Calculated properties

According to r2SCAN, Zr2Ga6H (space group No. 225) (no spin) has a mean atomic volume of 16 Å^3/atom.

At the r2SCAN+rVV10 level, the (100) surface of TlCaF5·H2O (space group Cm) (remark: may be polar) shows a surface energy γ of 0.5 J m-2.

At the r2SCAN level, YNi4Ru (space group No. 65) shows a mean atomic volume of 14 Å^3/atom.

According to r2SCAN, ordered Na0.5Li0.5GdMgSiO4F2 (space group No. 142) has a calculated energy gap of 4.9 eV.